Calculated properties

Formula; Space group; Functional; Result
Bi3NiTe; P21/m; r2SCAN+rVV10; "mean Bader basin volume (Ni) 13.7 Å³; mean Bader basin volume (Bi) 29.1 Å³; mean Bader basin volume (Te) 39.5 Å³"
IrRhNiW; I-4m2; DFT-r2SCAN; "mean Bader basin volume (W) 12.8 Å³; mean Bader basin volume (Ni) 10.5 Å³; mean Bader basin volume (Rh) 14.3 Å³; mean Bader basin volume (Ir) 16.6 Å³"